Simulation summary

Q: What does r2SCAN on HSE06 geometries give for S on O's site in MgO in Fm-3m (charge +3, spin 1/2, about C1 symmetry, nucleus: O with 6 Mg at 2.10 to 2.17 Å, 2.84 Å from the atom with the most spin) (remark: this charge is never the stable one)?
A: The ¹⁷O quadrupole coupling constant is 1.62 MHz and the net unpaired spin inside the atomic Voronoi polyhedron is 0.096 electrons.

Task: estimate the r2SCAN on HSE06 geometries result for the (F_O–F_O) defect complex in sapphire (Al2O3) (charge -1, spin 1/2, about C1 symmetry, nucleus: O with 3 Al at 1.82 to 1.89 Å, 2.45 Å from the atom with the most spin) (remark: this charge is never the stable one).
Answer: ¹⁷O quadrupole coupling constant 2.98 MHz and net unpaired spin inside the atomic Voronoi polyhedron 0.049 electrons

Q: What does r2SCAN on HSE06 geometries give for Te_O in monoclinic ZrO2 in No. 14 (charge +1, spin 1/2, on the O site with 3 Zr at a mean 2.09 Å, about C1 symmetry, nucleus: O with 3 Zr at 2.05 to 2.31 Å, 2.64 Å from the atom with the most spin) (remark: this charge is never the stable one)?
A: The ¹⁷O quadrupole coupling constant is -0.53 MHz and the net unpaired spin inside the atomic Voronoi polyhedron is 0.096 electrons.

Q: What does r2SCAN on HSE06 geometries give for the (As_Ge–As_Ge) defect complex in rutile GeO2 in No. 136 (charge +1, spin 1/2, about C2v symmetry, nucleus: O with 1 As at 1.88 Å and 2 Ge at 1.88 to 1.93 Å, 1.88 Å from the atom with the most spin, mean of 2 alike) (remark: this charge is never the stable one)?
A: The ¹⁷O quadrupole coupling constant is 8.37 MHz and the net unpaired spin inside the atomic Voronoi polyhedron is 0.077 electrons.

Q: What does PBEsol on HSE06 geometries give for Pd_Ga in β-Ga2O3 (charge 0, spin 1/2, on the Ga site with 6 O at a mean 2.00 Å, about C1 symmetry, nucleus: O with 3 Ga at 1.88 to 2.13 Å and 1 Pd at 2.00 Å, 2.0 Å from the atom with the most spin) (remark: the sign means little, as η is near 1)?
A: The ¹⁷O quadrupole coupling constant is -3.02 MHz.

Q: What does r2SCAN on HSE06 geometries give for the (Y_Hf–Y_Zr) defect complex in HfZrO4 in No. 7 (polar orthorhombic phase, Hf and Zr in alternate (001) planes, charge -1, spin 1/2, about C1 symmetry, nucleus: O with 1 Hf at 2.06 Å, 1 Zr at 2.11 Å and 2 Y at 2.20 to 2.98 Å, 2.66 Å from the atom with the most spin) (remark: this charge is never the stable one)?
A: The ¹⁷O quadrupole coupling constant is 1.65 MHz and the net unpaired spin inside the atomic Voronoi polyhedron is 0.075 electrons.

Q: What does r2SCAN on HSE06 geometries give for Hf on Si's site next to P on Si's site in alpha-quartz SiO2 in P3221 (charge 0, spin 1/2, about C1 symmetry, nucleus: O with 1 Si at 1.62 Å and 1 P at 1.65 Å, 1.65 Å from the atom with the most spin) (remark: this charge is never the stable one)?
A: The ¹⁷O quadrupole coupling constant is -6.26 MHz and the net unpaired spin inside the atomic Voronoi polyhedron is 0.141 electrons.

Task: estimate the r2SCAN on HSE06 geometries result for the (Cu_Zn–Mg_Zn) defect complex in ZnO (charge +1, spin 1, about C1 symmetry, nucleus: O with 1 Cu at 1.90 Å and 3 Zn at 2.04 to 2.05 Å, 1.9 Å from the atom with the most spin).
Answer: ¹⁷O quadrupole coupling constant -3.89 MHz and net unpaired spin inside the atomic Voronoi polyhedron 0.221 electrons

Task: estimate the r2SCAN on HSE06 geometries result for Ir on Hf's site in monoclinic HfO2 in P21/c (charge -2, spin 1/2, about C1 symmetry, nucleus: O with 1 Ir at 1.99 Å and 3 Hf at 2.11 to 2.25 Å, 1.99 Å from the atom with the most spin) (remark: this charge is never the stable one).
Answer: ¹⁷O quadrupole coupling constant -2.45 MHz and net unpaired spin inside the atomic Voronoi polyhedron 0.066 electrons

Task: estimate the HSE06 result for Os_Ti in rutile TiO2 (charge 0, spin 1, about D2h symmetry, nucleus: O with 3 Ti at 1.90 to 1.99 Å, 5.39 Å from the atom with the most spin, mean of 4 alike) (remark: the sign means little, as η is near 1).
Answer: ¹⁷O quadrupole coupling constant 1.71 MHz and EFG asymmetry parameter η 0.94

Task: estimate the PBEsol on HSE06 geometries result for Ti_Y in cubic Y2O3 (charge +2, spin 1/2, on the Y site with 6 O at a mean 2.28 Å, about C1 symmetry, nucleus: O with 4 Y at 2.21 to 2.38 Å, 2.75 Å from the atom with the most spin) (remark: the sign means little, as η is near 1).
Answer: ¹⁷O quadrupole coupling constant -2.03 MHz

Task: estimate the r2SCAN on HSE06 geometries result for Os on Ti's site in tetragonal SrTiO3 in I4/mcm (charge +1, spin 3/2, about C1 symmetry, nucleus: O with 2 Ti at 1.88 to 2.03 Å and 2 Sr at 2.68 to 2.70 Å, 4.27 Å from the atom with the most spin, mean of 2 alike) (remark: some of the distortion may be the host's own).
Answer: ¹⁷O quadrupole coupling constant -0.80 MHz and net unpaired spin inside the atomic Voronoi polyhedron 0.006 electrons